Calculated properties

α-cristobalite SiO2(101) slab with single (Q3) silanols at a coverage of 4.9 nm⁻², O atom (in C3H9HfO3; bonded to C and Hf; accepting an H bond from O; one of 3 alike) of the adsorbed product of the step O-H* + Hf(OMe)4 → O-Hf(OMe)3* + MeOH, coverage 0.61 per nm² / HSE06 ΔSCF on r²SCAN+rVV10 geometries (remark: not checked against measurements; the product may have lower forms) / O 1s binding energy shift relative to O bonded to C and Hf in gas-phase Hf(OMe)4 0.32 eV
monoclinic HfO2 (P21/c), Si on Hf's site next to Sn on Hf's site, charge 0, atom: O with 1 Si at 1.67 Å, 1 Sn at 2.07 Å and 1 Hf at 2.11 Å, 1.7 Å from the defect / r²SCAN ΔSCF (remark: such values missed their lab check) / oxygen 1s core-electron binding energy minus its value at the same site in the defect-free lattice 1.23 eV / ΔEB(O 1s) relative to the perfect-crystal O site average 0.99 eV / initial-state contribution to the O 1s core-level shift relative to the same site in the perfect crystal 0.85 eV / ΔEB(O 1s) due to final-state effects (vs. the same site in the pristine host) 0.38 eV
amorphous InGaO_x (In/Ga = 3/1), O atom (of a hydroxyl; neighbours In at 2.25 Å (which has 6 O), Ga at 2.28 Å (5 O), In at 2.29 Å (4 O); H at 1.003 Å; 1.0 Å from the defect) at interstitial H (charge -1; as a hydroxyl; nearest metals In at 2.6 Å, In at 2.6 Å, In at 2.7 Å, Ga at 2.8 Å and Ga at 2.9 Å) / HSE06 ΔSCF on r²SCAN geometries (remark: a learned potential made the glass; it may ionize in a larger cell; metals trap two of the electrons, and in HSE06 such forms are almost never as stable as charge +1; without the cell's charged background, about 0.2 eV higher per unit of positive charge) / ΔEB(O 1s) with respect to the pristine-film O average 0.78 eV
am-InGaZnO4, O atom (neighbours Zn at 2.01 Å (which has 5 O), In at 2.08 Å (5 O), In at 2.16 Å (5 O), Ga at 2.16 Å (4 O); 2.57 Å from the defect) at an O vacancy holding one H (charge +1; as H on metal; the missing O was bonded to 1 In, 2 Ga and 1 Zn; nearest metals Ga at 1.9 Å, Zn at 2.1 Å, In at 2.3 Å, Ga at 2.5 Å and Ga at 2.9 Å) / r²SCAN ΔSCF (remark: not checked against measurements; a learned potential made the glass; without the cell's charged background, about 0.2 eV higher per unit of positive charge) / ΔEB(O 1s) with respect to the pristine-film O average -0.13 eV